{"compound": "Ge on Si's site with added H near the interface of nitrided SiO2 on the polar faces of 4H-SiC", "system": "interface 1 of nitrided SiO2 on Si-face 4H-SiC (0001), 3.2 Å into the 4H-SiC", "method": "HSE06", "remark": "one site in one model; this method missed its lab check", "trap energy ET − EV for the +1/-1 transition, with EV of 4H-SiC [eV]": 2.03}
{"compound": "MoO2Br2* → MoOBr2* + O* on I-precovered, Si-terminated Mo3Si(110) (5.9 I/nm²)", "system": "lateral cell area: 1.35 nm²", "method": "harmonic transition-state theory on optB88-vdW//rev-vdW-DF2", "remark": "the same calculation in rev-vdW-DF2 missed its lab check on clean surfaces' barriers; the layer rearranges into a higher form than its reference, and a lower one may exist; may be too fast, as any rise to the separated fragments isn't counted", "log10(kf/s⁻¹) at 200 °C": 8.9, "log10(kf/s⁻¹) at 300 °C": 9.6, "log10(kf/s⁻¹) at 400 °C": 10.1, "log10(reaction probability per collision from the gas) at 300 °C, site blocking by the layer ignored": -4.2}
{"compound": "LaF3(0001) slab", "system": "reaction La(tfac)2* + F* + Htfac(g) → La(tfac)3* + HF(g) (tfac = trifluoroacetylacetonate) at a top La atom (originally bonded to 9 F), A = 1.33 nm² per surface cell", "method": "rev-vdW-DF2//r²SCAN+rVV10", "remark": "not checked against measurements; a state may be metastable", "energy of reaction for ligand uptake [eV]": 0.62}
{"compound": "C", "space_group": "Fd-3m", "system": "Mg-Sn pair (Mg(C)–Sn(C)), charge +2, spin 1, about C3v symmetry, nucleus: C with 3 C at 1.49 to 1.62 Å, 1 Mg at 1.87 Å and 1 Sn at 2.29 Å, 3.1 Å from the atom with the most spin, mean of 3 alike", "method": "HSE06", "remark": "probably depends on the cell's size", "¹³C Fermi contact term a [MHz]": 21.0, "dipolar part of the ¹³C hyperfine interaction, (A∥ − A_iso)/2 [MHz]": 10.1, "Voronoi spin population of the atom [electrons]": 0.164, "s contribution to the site's PAW-sphere spin magnetisation [electrons]": 0.009, "p contribution to the site's PAW-sphere spin magnetisation [electrons]": 0.110}
{"compound": "a-SiO2 (4.1 OH/nm²)", "system": "surface O atom (bonded to Si, and to P of the adsorbate; 0.4 Å below the adsorbate-free surface's top heavy atom; one of 2 alike) beside the adsorbed product of the step O-H* + O-PCl2* → (O)2PCl* + HCl (earlier: PCl3 binds at O-H and loses Cl as HCl), adsorbate coverage of 0.69 per nm²", "method": "r²SCAN on r²SCAN+rVV10 geometries", "remark": "one small patch, and a learned potential made the glass; the surface is metastable, as it has a lower form; the product may have lower forms", "Bader effective charge of oxygen in the ground state [e]": -1.57, "Bader charge of O with the core hole (hole charge included) [e]": -0.90}
{"compound": "ZnGaInO4", "space_group": "P2/m", "system": "Re substituting for Ga, row-ordered Ga/Zn, q = +1, S = 3/2, approximately C1 symmetry", "method": "DD-PBE0 on HSE06 geometries", "total spin-up minus spin-down population of the Ga atoms [electrons]": 0.04, "total spin-up minus spin-down population of the In atoms [electrons]": 0.02, "total spin-up minus spin-down population of the O atoms [electrons]": 0.70, "total spin-up minus spin-down population of the Re atoms [electrons]": 2.21, "total spin-up minus spin-down population of the Zn atoms [electrons]": 0.04}
{"compound": "alpha-Al2O3", "system": "Ge-Hf pair (Ge(Al)–Hf(Al)), charge -1, spin 1/2, about C3 symmetry, nucleus: Ge with 3 O at 2.01 Å, part of the defect and with the most spin", "method": "DD-PBE0 on HSE06 geometries", "e²qQ/h of ⁷³Ge [MHz]": 151, "Voronoi spin population of the atom [electrons]": 0.453}
{"compound": "gas-phase dissociation Pt(CO)3(SMe2) → Pt(CO)2(SMe2) + CO", "method": "B2GP-PLYP-D3(BJ)//ωB97X-D3(BJ)", "remark": "not checked against measurements", "BDE(0 K) [eV]": 0.78}
{"compound": "thermal ALD TiSi2 (substrate: C49-TiSi2(021) with a < c < b, termination: Si, pulse order: Ti(C6H6)2, Si3H8)", "system": "doses: 10 Pa for 2 s then 100 Pa for 10 s, with 5 s purges", "method": "a mean-field microkinetic model on RPBE//rev-vdW-DF2 (worse than guessing on published processes)", "remark": "this model missed its lab check; growth from the precursor alone may be false; the model has no sink for the precursor's carbon, so any that stays limits growth; no growth of TiSi2; that may be false, as this functional puts deposition too far uphill", "net growth per cycle (GPC) of Si at 100 °C [atoms/nm²]": 0.00, "net growth per cycle (GPC) of Ti at 100 °C [atoms/nm²]": 0.00, "net growth per cycle (GPC) of Si at 200 °C [atoms/nm²]": 0.00, "net growth per cycle (GPC) of Ti at 200 °C [atoms/nm²]": 0.00, "net growth per cycle (GPC) of Si at 300 °C [atoms/nm²]": 0.00, "net growth per cycle (GPC) of Ti at 300 °C [atoms/nm²]": 0.00}
{"compound": "Ru", "space_group": "P63/mmc", "system": "(0001) cleavage through a layer of substitutional Cu on Ru sites, Cu coverage 7.9 atoms nm⁻² or 1 per 2 primitive 1×1 cells, no net cell charge, cleavage through a 2.13 Å interlayer gap", "method": "PBEsol on rescaled r²SCAN geometries", "remark": "the same calculation in r2SCAN missed its lab check; may be of another magnetic state", "change in relaxed cleavage energy per copper atom (energy of segregation from the crystal to the cleaved surface, negative means embrittlement) [eV]": -0.81, "relative change in relaxed W_sep vs. the pure crystal [%]": -16.8}
{"compound": "bare RuAl(110)", "system": "ordered monolayer of the carboxylic acid C12H22O2 (R-COOH → RCOO* + ½ H2, R = undec-10-enyl), 3.19 molecules per nm², 2 per cell", "method": "rev-vdW-DF2", "remark": "not checked against measurements; r2SCAN+rVV10's magnetism here may be an artefact", "energy change per molecule on reaction of the gas with the uncoated surface (negative if energy is released) [eV]": -2.05, "area-normalised energy of reaction between the uncoated substrate and the vapour (negative when exothermic) [eV/nm²]": -6.6, "WF of the uncoated surface [eV]": 4.95}
{"compound": "a single Ga adatom on Si(100)-(2×1), with one H on each dimer atom", "method": "r²SCAN+rVV10", "minimum adatom–H distance in the ground-state adsorption geometry [Å]": 2.70, "adatom z coordinate at its ground-state site, with the clean surface's topmost atom at z = 0 [Å]": -1.00, "q_Bader at the most stable adsorption site [e]": 0.25, "size of the adatom's Hirshfeld spin moment at its lowest-energy binding site [Bohr magnetons]": 0.31}
{"compound": "amorphous indium gallium zinc oxide with an atomic ratio of In:Ga:Zn = 4:1:1", "system": "O atom (bonded to 1 In and 3 Zn; 3.06 Å from the defect) at interstitial H (charge -1; as H on metal; nearest metals Zn at 1.7 Å, In at 1.9 Å, In at 3.1 Å, Zn at 3.2 Å and In at 3.2 Å)", "method": "HSE06 on r²SCAN geometries", "remark": "such values missed their lab check; a learned potential made the glass; usually not the lowest form at this charge", "C_Q(¹⁷O) [MHz]": -1.47}
{"compound": "Ge", "system": "Ti at an interstitial site, at the measured lattice, charge +2, spin 1, about C3v symmetry, nucleus: Ti with 10 Ge at 2.57 to 2.93 Å, part of the defect and with the most spin", "method": "HSE06", "remark": "not checked against measurements", "CQ(⁴⁷Ti) [MHz]": 17.8, "η": 0.00}
{"compound": "amorphous indium gallium zinc oxide (In:Ga:Zn = 2:3:1 in atomic ratio) with interstitial chlorine", "system": "at a site where it is a chloride anion at net charge -1, Cl bound to In neighbors at 2.55 and 2.76 Å, electron chemical potential at the CBM, μ_Cl = ½μ(Cl2)", "method": "DD-PBE0", "remark": "a learned potential made the glass; not checked against measurements; one site in one model; includes a lasting rearrangement of the glass", "charged-state formation energy (q = -1) [eV]": -1.03}
{"compound": "In2O3 (Ia-3) with Nb on 1.56% of the In sites (4.8×10²⁰ cm⁻³)", "system": "periodic array of neutral dopants, site beside 6 O, at the undoped r2SCAN lattice, site symmetry 2, no spin-orbit coupling", "method": "r2SCAN", "remark": "not checked against measurements", "cell volume times rms matrix element of the dopant potential between conduction states separated by 0.54 Å⁻¹ and lying 0.99 eV from the band edge [eV Å³]": 66}